Calculated properties

At the SevenNet-l3i5 (machine-learned potential) level, monoclinic TiVGeSi₃ [C2] shows a V/N of 14 Å^3/atom.
According to PBE+U, CdMn6CrO12 [R-3] has an enthalpy of formation of -1.9 eV atom⁻¹.
According to PET-MAD-S 1.6 (machine-learned potential), Ti2TaNbRu4 [Pmmm] has a lowest optical-branch frequency at the BZ center (negative for an imaginary mode) of 103.0 cm-1.
According to AM05, orthorhombic Hf₃N₂O₃ [Cmcm] has a theoretical direct band gap of 3.443 eV.
According to PW91, tetragonal HfZr₃Se₈ [P4̄m2] has an enthalpy of formation of -1.1 eV atom⁻¹.
At the DFT (r2SCAN) level, Ru3PtNi3Ge4 [P3m1] (remark: doubtful: it includes the strain energy of another functional's geometry) shows an enthalpy of formation of -0.1 eV atom⁻¹.
At the B3LYP level, cubic AuCo₄GaS₈ [F4̄3m] (at 2 gigapascals) shows a theoretical VBM–CBM gap of 1.9 eV.
At the DFT (PBE) level, triclinic MnAlO₃ [P1̄] ((001) plane strained biaxially by -2.4%) shows a theoretical VBM–CBM gap of 1.2 eV.
According to DFT (PBEsol), rhombohedral CdTiPAs [R3m] (remark: without LO-TO splitting) has an ω_max(Γ) of 430 cm-1.
According to DFT (PBE), Pb2SnHgTe4 [I4/mmm] (remark: doubtful) has an average DOS within approximately ±0.4 eV of the Fermi level of 0.274 states/eV per atom.
At the DFT (r2SCAN) level, trigonal Al₂PAs [P3m1] ((0001) plane strained biaxially by -1%) shows a V/N of 21 Å^3/atom.
At the DFT (r2SCAN) level, a 2D sheet of cobalt(IV) oxide (uniaxial strain ε_yy = +3.2%, y in-plane and ⊥ shortest lattice vector) shows a conduction band minimum below the vacuum level of 7.9 eV.
According to rev-vdW-DF2, hexagonal WCrP₂Cl₂ [P6̄m2] (at 1 gigapascals) has a V/N of 16 Å^3/atom.
According to PET-MAD-S 1.6+D3(BJ) (machine-learned potential), trigonal Cd₃S₂Se [P3m1] ((0001) plane strained biaxially by -2%) has a V/N of 25 Å^3/atom.
According to DFT (PBEsol), C14 TiMn₂ has an average DOS within approximately ±0.4 eV of the Fermi level of 1.313 states/eV per atom.
At the DFT (PBE) level, CuMnSe2 [R-3m] shows a net magnetization of 1.0 μB per atom.
According to HSE06@PBE, orthorhombic Ba₂LaTaO₆ [Pmm2] (at 2 gigapascals) has a theoretical VBM–CBM gap of 4.5 eV.
At the DFT (PBE) level, tetragonal K₂ZrWO₆ [P4/mmm] (at 9 gigapascals) shows a theoretical VBM–CBM gap of 0.0 eV.
At the PET-OMAD-S (machine-learned potential) level, Ta2O5 [Pmmn] (remark: doubtful) shows an incompressibility of 221 GPa.
At the DFT (PBEsol) level, tetragonal HgBa₂CoO₄ [P4/mmm] (uniaxially strained by +1.5% along [100], zero transverse strain) shows a net magnetization of 0.2 μB per atom.
According to PET-OMat-S (machine-learned potential), NaTiSSe [Pmm2] (+2% biaxial strain in the (001) plane) has a strain energy per atom of 2.494 meV per atom and an average of the two in-plane principal stresses (tension taken as positive) of 0.698 GPa.
At the DFT (PBE) level, tetragonal RhNiAl₂ [P4/mmm] (uniaxially strained by +2.4% along [001], zero transverse strain) shows an average nearest-neighbour interatomic distance of 2.560 angstrom, a minimum first-shell distance around Rh of 2.610 angstrom and a distance from Rh to its farthest first-shell neighbor of 2.610 angstrom.
According to PBE+U, NiV2P2O10 [P21/c] has a net magnetization of 0.3 μB per atom.
According to DFT (r2SCAN), monoclinic Hf₃Ti₂CrN₆ [Pm] (remark: doubtful: the run may have ended in a false, metastable or unconverged electronic or spin state) has an average DOS within approximately ±0.4 eV of the Fermi level of 0.390 states/eV per atom, a spin polarization ratio near the Fermi energy of 0.09 % and a maximum site-projected spin moment of 0.637 μ_B.